Computed values

Formula & Symmetry & Case & Functional & D(E) averaged from about 0.2 eV below to about 0.2 eV above E_F [states/eV per atom] & Degree of spin polarisation around E_F [%] & Largest local magnetic moment (spin contribution) [Bohr magnetons] \\
\hline
BaNi₃ & R-3m & (11-20) face, 6.1 Å film & HSE & 0.255 & 29.85 & 0.997 \\